DFT results

crystal; symmetry; system; method; remark; result
CoCuHg2; P4/mmm, No. 123; -; LAK; -; "density of states N(E) averaged over approximately E_F ± 0.2 eV 0.648 states/eV per atom; Fermi-surface average of v_F 3.828 10⁵ m/s; spin polarisation in the vicinity of the Fermi level -60.25 %; maximum local spin moment 1.929 Bohr magnetons"
HfZrSnO6; P3m1; -; r2SCAN; -; hole effective mass m_h* harmonically averaged over directions 0.962 m₀
ReNiSb; F-43m, No. 216; -; MACE-MPA-0 (machine-learned potential); -; atomic volume 16.9 Å³ per atom
Bi2Te; P-3m1, No. 164; -0.75% biaxial strain in the (0001) plane; PBE; -; "length of lattice vector a 4.404 Å; cell length c 25.19 Å; ρ_calc 8.565 g/cc; average nearest-neighbor distance 3.136 Å; min. Bi–1NN distance 3.096 Å; longest center-to-vertex distance in the Bi coordination polyhedron 3.477 Å"
PtCu3; C2/m, No. 12; -; PBEsol; -; "density of states N(E) averaged over approximately E_F ± 0.2 eV 0.362 states/eV per atom; Fermi-surface average of v_F 6.746 10⁵ m/s"
MgZnTe2; R3m, No. 160; -; PBEsol; -; calculated smallest direct gap 1.312 eV
Hf3ZrNb2N6; P3m1, No. 156; +1.2% biaxial strain in the (0001) plane; r2SCAN; -; relative change in the (0001) interplanar spacing -1.079 %
TiNbO4; I-4m2; +1.6% uniaxial strain along [110]; LDA; doubtful; atomic volume 11.8 Å³ per atom